Simulation summary

Crystal, Symmetry, System, Theory, Remark, Result
trigonal ZrMoS3Te, P3m1, -, BEEF-vdW, doubtful, volume 23 Å³ per atom
cubic NiCuTe, F-43m, -, r2SCAN+rVV10, -, density of states within about 0.2 eV of the Fermi level 0.500 states/eV per atom; mean Fermi velocity 6.223 10⁵ m/s
tetragonal Hf2IrAg, P4/mmm, -, MACE-MPA-0 (machine-learned potential), -, volume 19 Å³ per atom
In4AsSb3, Pmm2, -, PBEsol+D3(BJ), -, theoretical band gap 0.0 eV
trigonal Zr3S5Te, P3m1, -, r2SCAN+rVV10, -, lowest optical phonon at the zone centre (negative if imaginary) 21.99 cm⁻¹
anti-CdI2-type Ti2O, P-3m1, +1% uniaxial strain along [1-100], GFN1-xTB (tight binding), -, lowest optical phonon at the zone centre (negative if imaginary) 155.6 cm⁻¹
cubic CuGaGe, F-43m, -, DFT (PBEsol), -, energy of formation 0.0 eV per atom
monoclinic Sc3Bi2Te, C2/m, -, DFT (PBEsol), doubtful: it relaxed to a cell whose proportions differ from the given one's by over 8%, volume 26 Å³ per atom